Calculated properties

We ran DFT (r2SCAN) on Ni3PdGe4 (Pm) and found that its mean interband ε″ (800–2500 nm) is 26.
We ran r2SCAN+rVV10 on the cadmium beryllium telluride CdBeTe2 (Pmn21, no. 31) and found that its volume is 28 Å3/atom.
We ran r2SCAN+rVV10 on the yttrium indium selenide Y7InSe5 (Cmcm, no. 63) and found that its plasma energy is 2.35 eV, its square root of the mean-square Fermi velocity is 3.13 ×10⁵ m/s, its electrical resistivity times electron MFP is 30.3 ×10⁻¹⁶ Ω m², its minimum plasma energy ħω_p is 1.75 eV, its maximum Drude plasma frequency is 2.70 eV and its ρλ product along the best axis is 23.3 ×10⁻¹⁶ Ω m².
When Mg2AgAu4Sn intermetallic (R-3m, no. 166) is calculated with DFT (r2SCAN), the interband imaginary permittivity ε″ at 3 eV is 6.0 and the interband imaginary permittivity ε″ at 5 eV is 3.2.
When La3In3Al (C2/m) is calculated with DFT (r2SCAN), the plasma energy is 1.63 eV, the square root of the mean-square Fermi velocity is 2.44 ×10⁵ m/s, the electrical resistivity times electron MFP is 49.7 ×10⁻¹⁶ Ω m², the minimum plasma energy ħω_p is 1.40 eV, the maximum Drude plasma frequency is 1.82 eV and the ρλ product along the best axis is 42.1 ×10⁻¹⁶ Ω m².
When the scandium rhodium aluminum silicide Sc3RhAl3Si2 (P-62m, no. 189) is calculated with DFT (r2SCAN), the n(Sc 3d) per atom summed over filled states is 1.9, the centre of gravity of the occupied Sc 3d states with respect to the Fermi energy is -2.35 eV, the n(Rh 4d) per atom summed over filled states is 8.5, the centre of gravity of the occupied Rh 4d states with respect to the Fermi energy is -3.22 eV, the n(Al 3p) per atom summed over filled states is 2.3 and the centre of gravity of the occupied Al 3p states with respect to the Fermi energy is -3.89 eV.
We ran r2SCAN+U on SrCuC2O6 (P-1, no. 2) and found that its magnetic moment per atom is 0.1 μ_B/atom.
We ran DFT (r2SCAN) on Ti4CN3 (R-3m, no. 166) and found that its interband imaginary permittivity ε″ at 0.5 eV is 78, its interband imaginary permittivity ε″ at 0.75 eV is 21, its interband imaginary permittivity ε″ at 1 eV is 8.4, its interband imaginary permittivity ε″ at 1.25 eV is 4.4, its interband imaginary permittivity ε″ at 1.5 eV is 2.6 and its interband imaginary permittivity ε″ at 2 eV is 3.3.
When the copper platinum oxide CuPtO4 (I41md, no. 109) is calculated with DFT (r2SCAN), the Fermi-level density of states g(EF) in the presence of SOC is 0.23 per eV per atom and the atomization energy per atom with SOC is 3.93 eV/atom.
We ran r2SCAN+U on NiLi5OF5 (P4/mmm, no. 123) and found that its in-plane (ab) hole effective mass is 0.57 mₑ.
When Rh3Sn intermetallic (Pm-3m, no. 221) is calculated with DFT (r2SCAN) (remark: metallic, and in good metals electrons carry most of the heat), the electronic contribution to the thermal conductivity at 300 K (Wiedemann–Franz law) is 34 W m-1 K-1, the bulk/shear modulus ratio is 3.09, the longitudinal sound velocity vL is 5.21 km/s, the shear wave velocity is 2.48 km/s, the mean sound velocity vm is 2.79 km/s, the θ_Debye is 336 K and the minimum lattice thermal conductivity is 0.93 W m-1 K-1.
We ran DFT (r2SCAN) on CuH4P2O6 (P21/c) and found that its 11 component of the elastic stiffness tensor in Voigt notation is 62.8 GPa, its 12 component of the elastic stiffness tensor in Voigt notation is 23.9 GPa, its 13 component of the elastic stiffness tensor in Voigt notation is 20.5 GPa, its 22 component of the elastic stiffness tensor in Voigt notation is 39.0 GPa, its 23 component of the elastic stiffness tensor in Voigt notation is 20.6 GPa and its 33 component of the elastic stiffness tensor in Voigt notation is 69.8 GPa.
We ran DFT (r2SCAN) on PtZn6Ga12 (R-3) and found that its interband imaginary permittivity ε″ at 3 eV is 13 and its interband imaginary permittivity ε″ at 5 eV is 3.9.
When Ti3La3O8Se2 (P21/m, no. 11) is calculated with r2SCAN+U, the electron band mass is 3.00 mₑ.
We ran DFT (r2SCAN) on InTa4C2As (P-6m2, no. 187) and found that its interband imaginary permittivity ε″ at 3 eV is 16 and its interband imaginary permittivity ε″ at 5 eV is 12.
When ScPSe2S2 (P-1) is calculated with r2SCAN+rVV10, the 44 component of the elastic stiffness tensor in Voigt notation is 8.6 GPa, the 55 component of the elastic stiffness tensor in Voigt notation is 13.3 GPa, the 66 component of the elastic stiffness tensor in Voigt notation is 17.9 GPa, the 14 component of the elastic stiffness tensor in Voigt notation is 1.5 GPa, the 15 component of the elastic stiffness tensor in Voigt notation is -6.0 GPa and the 16 component of the elastic stiffness tensor in Voigt notation is -19.0 GPa.